- amorphous Hf₀.₅Zr₀.₅O₂ on an amorphous SiO₂ substrate, O atom (bonded to 1 H at 0.97 Å and 3 Hf at 2.15 to 2.35 Å; bonded to the added H; 4.4 Å into the amorphous Hf0.5Zr0.5O2 from the interface) at interstitial H (charge +1; 4.6 Å into the amorphous Hf0.5Zr0.5O2 from the interface) in a stack: HSE06 ΔSCF (remark: atoms' shifts narrowly missed their lab check; one small model of the interface) ΔEB(O 1s) referenced to the average line position inside the a-Hf₀.₅Zr₀.₅O₂ layer without the defect 2.15 eV
- AlH₂(N(CH₃)₂)* on Al-terminated Ni₂Al₃(101̄1): RPBE//rev-vdW-DF2 (remark: the same calculation in rev-vdW-DF2 missed its lab check on binding energies) harmonic free energy of adsorption at 10 Pa and 200 °C -0.42 eV, harmonic free energy of adsorption at 10 Pa and 300 °C -0.14 eV, harmonic free energy of adsorption at 10 Pa and 400 °C 0.13 eV
- OH-terminated amorphous Ta₂O₅ (4.7 OH nm⁻²), surface Ta atom (bonded to 6 O; 3.8 Å below the adsorbate-free surface's top heavy atom) beside intact adsorbed HfCl4, coverage = 0.79/nm2: HSE06 ΔSCF on r2SCAN+rVV10 geometries (remark: its lab check passed, but had no case like this; one small patch, and a learned potential made the glass; the surface is metastable, as it has a lower form; its calibration, in a metal, may not carry over; less sure for a transition metal in a compound) binding energy Eb of the tantalum 4f7/2 level with respect to the vacuum level of the surface without adsorbates (calibrated to one measured line) 31.06 eV
- amorphous SiO₂ surface with an OH density of 4.1 nm⁻², reaction O-H* + SiMe3(NEt2) → O-SiMe3* + HNEt2 (first ligand exchange), 1.45 nm² simulation cell: ωB97M-V//r2SCAN+rVV10 (remark: r2SCAN+rVV10 missed its lab check on barriers; a higher saddle may lie on the way; one patch of a glass that a learned potential made; the reference surface relaxed to a lower form; the saddle covers only a later part of the step; the saddle covers only part of the step) reverse barrier from the adsorbed products 0.93 eV
- gas-phase dissociation IrCp(OH2) → IrCp + H2O: CCSD(T)//ωB97X-D3(BJ) (remark: not checked against measurements; a ground state's spin is unsure) 0 K bond dissociation energy 0.92 eV
- a free-standing (100) film of 6 cation layers cut from polar orthorhombic (Pca21) HfO2, polar axis c, 1×2 cell, bare, doped with 1 Be for Hf and 1 O vacancy per 51 Å² cell, dopants in the outermost cation layer: PBEsol on r2SCAN+rVV10 geometries (remark: not checked against measurements; the doped film is only metastable) doping energy per Be atom, wurtzite BeO source and m-HfO₂ sink 0.200 eV per Be, E_vac offset change vs. undoped film (dopant-side face − far face) 0.03 eV
- diffusion of H atoms along the Σ5 (310) symmetric tilt grain boundary ([001] tilt axis) in bcc W: DFT (PBEsol) (remark: the same calculation in r2SCAN missed its lab check) ΔE_seg (reference: most stable solute site in bulk W, negative = segregation favored) -1.08 eV
- orthorhombic TiSi (space group Pnma), vanadium on the titanium site: optB86b-vdW on r2SCAN geometries (remark: not checked against measurements) solution energy of V relative to bulk V and bulk Ti 0.86 eV